crystal & space group & case & method & result \\
\hline
Zr5Bi & Cmmm & - & DFT-PBEsol & atomic volume 22.4 A^3/atom \\
IrAsTe & No. 29 & uniaxially strained by -2.25% along [010] & DFT-PBEsol & electron effective mass 0.64 m₀ \\